Simulation summary

r²SCAN run on SrRhTeO6 (P-31c) finished: ΔE_hull = 9 meV/atom, E_coh = 4.57 eV per atom, theoretical density = 5.42 g/cm^3, energy of formation including the spin-orbit interaction = -1.612 eV per atom
r²SCAN run on Mg6Pt5Ga (Immm) finished: unscreened Drude plasma energy = 5.82 eV, smallest principal value of unscreened ħω_p = 4.74 eV, lowest plasmon energy = 13.82 eV, plasmonic quality factor −ε1/ε2 at 633 nm = 0.73, solar absorptance of an opaque sample = 29 %, luminous transmittance T_lum for a 10 nm thin film = 30 %
HSE run on KPuTeCl2 (Cmcm) finished: calculated direct band gap = 1.11 eV
r²SCAN run on Ta3VB8 (P6/mmm) finished: EFG tensor eigenvalue Vzz for V = 1.20 ×10²¹ V/m², asymmetry parameter η of the V EFG tensor = 0.15, absolute value of the nuclear quadrupole coupling constant of vanadium = 1.51 MHz, highest V NQR frequency = 0.322 MHz